Calculations on BaPdSe<sub>3</sub>Th in Cmcm, no. 63 with r2SCAN+rVV10 yield a hole effective mass along a of 0.59 m₀, a m*<sub>h</sub>,∥c of 1.5 m₀ and an effective hole mass parallel to b of 41 m₀.

Calculations on Ca2EuI6 in C2/m with r2SCAN+rVV10 yield an effective hole mass parallel to b of 8.8 m₀.

Calculations on C<sub>4</sub>H<sub>5</sub>O<sub>4</sub>NS in P-1, no. 2 with r2SCAN+rVV10 yield a hole mass along an axis tilted 4° from [10−1] of 3.6 m₀, a hole mass along an axis tilted 2° from [1−11] of 7.8 m₀ and a hole mass along an axis tilted 12° from [110] of 13 m₀.

With r²SCAN, we obtain for CdLa<sub>2</sub>O<sub>4</sub> in C2/m, no. 12 a hole effective mass at 7° from the a axis of 2.3 m₀, an effective hole mass parallel to b of 4.3 m₀ and a m<sub>h</sub> at 7° to the (001) plane normal of 5.6 m₀.

Calculations on germania (GeO<sub>2</sub>) in Pna2<sub>1</sub>, no. 33 with r²SCAN yield a m*<sub>h</sub>,∥c of 4.9 m₀, an effective hole mass parallel to b of 5.7 m₀ and a hole effective mass along a of 14 m₀.

With r2SCAN+rVV10, we obtain for C<sub>3</sub>H<sub>3</sub>O<sub>3</sub>N<sub>3</sub> in C2/c, no. 15 an effective hole mass parallel to b of 3.1 m₀ and a hole effective mass along [101] of 4.0 m₀.

With r2SCAN+rVV10, we obtain for C<sub>6</sub>H<sub>5</sub>N<sub>3</sub>O<sub>4</sub> in P-1, no. 2 a hole mass along an axis tilted 20° from [1−10] of 8.6 m₀ and a hole mass along an axis tilted 9° from [11−1] of 14 m₀.

Calculations on AuCl<sub>6</sub>Na in C2/m, no. 12 with r2SCAN+rVV10 yield an effective hole mass parallel to b of 1.4 m₀ and a hole effective mass along a of 3.7 m₀.

With r2SCAN+rVV10, we obtain for Cl<sub>3</sub>I<sub>2</sub>Pu<sub>2</sub> in C2/m, no. 12 an effective hole mass parallel to b of 8.4 m₀ and a hole effective mass at 9° from the a* axis of 27 m₀.

Calculations on CCl<sub>18</sub>Cs<sub>2</sub>Zr<sub>7</sub> in R-3, no. 148 with r2SCAN+rVV10 yield a m<sub>h</sub> (∥ ab) of 27 m₀ and a m*<sub>h</sub>,∥c of 9.4 m₀.

With r2SCAN+rVV10, we obtain for Cl<sub>7</sub>Pu<sub>2</sub>Rb in Cmmm, no. 65 an effective hole mass parallel to b of 39 m₀.

With r2SCAN+U, we obtain for Ca<sub>2</sub>O<sub>8</sub>V<sub>3</sub> in P6<sub>3</sub>, no. 173 a m<sub>h</sub> (∥ ab) of 6.1 m₀.